Calculated properties

gas-phase dissociative electron attachment e⁻ + BMe2(acac) → BMe2 + acac⁻, acac: acetylacetonato by CCSD(T)//ωB97X-D3(BJ) (remark: not checked against measurements) → thermochemical threshold energy at 0 K 2.89 eV
an O vacancy near the interface of Al-doped HfO2/SiO2 on Si(001), 0.5 Å into the amorphous SiO2 from interface 2, the first interface of SiO2 with HfO2 by TASK (remark: one site in one model; shallow levels aren't counted) → stable charge across the gap of Si 0.00 e
titanium at the coincidence-lattice interface between the (001) faces of W and TiN, one solute atom per 0.80 nm², matched at 8:9 surface cells, rotated by 45°, TiN strained by -0.2% and -0.2% by RPBE (remark: the same calculation in r2SCAN missed its lab check; an idealized interface, with no sites tried inside the TiN) → Rice-Wang change in the work of separation per solute atom (negative if embrittling) (solute on the TiN fracture surface) 3.41 eV
Ge-Ge bond-breaking attack of NH2O⁻(aq) on the Ge(GeH3)3-GeH3 cluster model of germanium, 3 further explicit waters, etchant at 1 mol/L, direct path with no adduct by ωB97M-V/C-PCM//B3LYP-D4 (remark: this method missed its lab check; the change with temperature is unreliable; ωB97M-V's barriers for Ge and SiGe are far above those from measured etch rates) → log10 of the Eyring rate per bond in s⁻¹ (80 °C, 1 mol/L of etchant) -8.6
subsurface interstitial F under the Al-terminated Al3Ti(110) surface, the most weakly bound atom of an adsorbed layer of 5.7 F atoms/nm² (4 per cell), with the others left on the surface, most stable site 2.15 to 5 Å deep by r2SCAN+rVV10 on rescaled rev-vdW-DF2 geometries (remark: the same calculation in rev-vdW-DF2 missed its lab check on pure metals) → energy relative to F on the surface 2.70 eV
zinc-blende GaAs, B dopant on a Ga site neighboring Ga on the As site, charge -1, spin 1/2, about Cs symmetry, nucleus: As with 4 Ga at 2.45 to 2.51 Å, 3.95 Å from the atom with the most spin, mean of 2 alike by hybrid DFT (HSE06) → quadrupole coupling eQVzz/h of ⁷⁵As 22.8 MHz, field-gradient asymmetry η 0.64, net spin on the atom (in its Voronoi cell) 0.077 electrons, net s spin on the atom (in its PAW sphere) 0.005 electrons, net p spin on the atom (in its PAW sphere) 0.039 electrons, net d spin on the atom (in its PAW sphere) 0.001 electrons
H-saturated Si(100)-2×1 (two H per dimer, one on each Si), band of the Si-H stretch of SiH bonded to three Si (one mode per cell) at the reacting site before the step Si-H* + B2H6 → Si-B2H5* + H2, 1.2 nm² cell by DFT-PBEsol (remark: not checked against measurements) → infrared intensity (per cell, field normal to the surface) 14 km/mol
restructured a-SiO2 with OH groups after adsorption of 1.4 HF molecules per nm², 1.45 nm² cell by RPBE//r2SCAN+rVV10 (remark: a rebuilt layer, which a real surface needn't reach; one patch of a glass that a learned potential made) → shift of the vacuum level from the unmodified surface (against the potential deep in the slab) 0.73 eV
C (space group Fd-3m), substitutional S neighboring the H interstitial, charge +1, C3v symmetry by DFT (r2SCAN) → bond length H-S (at the defect) 1.275 Å, net spin moment 0 μB
MgZnO2:Si (space group Pmc2₁) with Si substituting 6.25% of Mg, [Si_Mg] = 1.3×10²¹ cm⁻³, ordered alloy, periodic array of neutral dopants, at the undoped r2SCAN lattice, no spin-orbit coupling by DFT (r2SCAN) (remark: the same calculation in HSE06 missed its lab check) → optical effective mass along a (undoped host with as many electrons in rigid bands) 0.591 m_e, optical effective mass along b (undoped host with as many electrons in rigid bands) 0.612 m_e, optical effective mass along c (undoped host with as many electrons in rigid bands) 0.599 m_e
fluorinated rutile SnO2(110) (9.3 F/nm²), reaction Sn* + N2H4(g) → Sn(N2H4)* at a top Sn atom (originally bonded to 5 O and 1 F), 1.29 nm² cell by rev-vdW-DF2//r2SCAN+rVV10 (remark: not checked against measurements; a state may be metastable; sensitive to the slab's thickness) → reaction energy of the ligand's uptake -1.12 eV
a-InZnO (In:Zn = 1:3), O atom (bonded to 1 In and 3 Zn; 3.90 Å from the defect) at an O vacancy holding two H (charge +2; as one H on metal and a hydroxyl; the missing O was bonded to 4 Zn; nearest metals Zn at 1.9 Å, Zn at 1.9 Å, Zn at 2.1 Å, Zn at 3.2 Å and Zn at 3.4 Å) by HSE06 on r2SCAN geometries (remark: such values missed their lab check; a learned potential made the glass) → quadrupole coupling C_Q of ¹⁷O -1.79 MHz
V_O + H near the HfO2/Ge(001) interface, 0.4 Å into the amorphous HfO2 from interface 1, the upper (001) face of Ge against HfO2 by DFT (r2SCAN) (remark: one site in one model; the passivant doesn't stay bonded at the defect; includes a wider rearrangement of the stack; the same calculation in HSE06 missed its lab check) → transition level above valence band of Ge (+3/+1) 0.01 eV
Ge(111):H (1 H per top Ge), etch step (*Ge)GeH3 + H2O(g) → *GeH + GeH3(OH)(g) (H2O breaking the last Ge-Ge back bond), 1.25 nm² cell by HSE06-D3(BJ)//r2SCAN+rVV10 with a ωB97M-V cluster correction (remark: not checked against measurements) → adsorption energy before reaction (negative if bound) -0.14 eV, reaction energy (from the separated reactants to the separated products) 0.55 eV, reaction energy (from the separated reactants to the adsorbed products, before desorption) 0.27 eV, desorption energy of the gaseous product 0.28 eV
H_i near the Si3N4/GaN interfaces (polar faces of GaN), 4.7 Å into the amorphous Si3N4 from interface 2, the N face, (000-1), of GaN against Si3N4, bonded to 1 N at charge +1, bonded to 1 Si at charge -1 by HISS (remark: one site in one model; the same calculation in HSE06 missed its lab check) → transition level above valence band of GaN (+1/-1) 3.54 eV
a-InGaO (In:Ga = 1:5), O atom (of a hydroxyl; neighbours Ga at 1.86 Å (which has 4 O), Ga at 1.96 Å (5 O); H at 0.982 Å; 0.98 Å from the defect) at interstitial H (charge +1; as a hydroxyl; nearest metals Ga at 2.3 Å, Ga at 2.4 Å, Ga at 2.5 Å, Ga at 2.8 Å and Ga at 3.4 Å), 1 eV broadening, energy scale calibrated to ZnO's measured peak by LAK with a full core hole on r2SCAN geometries (remark: such values missed their lab check; a learned potential made the glass; includes a lasting rearrangement of the glass) → onset of the O K-edge absorption (where the cross-section reaches 0.25 Mb) 534.23 eV, centroid of the O K-edge absorption (over 528 to 548 eV) 539.85 eV, peak energy of the O K-edge absorption (the only peak) 537.6 eV